DFT results

r2SCAN predicts that MnPt3 intermetallic (P63/mmc, #194) has a plasma frequency of 5.58 eV, a rms Fermi velocity of 4.72 ×10⁵ m/s, a resistivity times mean free path of 8.32 ×10⁻¹⁶ Ω m², a lowest plasma frequency of 5.32 eV, a highest plasma frequency of 6.07 eV and a resistivity times mean free path along best axis of 6.84 ×10⁻¹⁶ Ω m².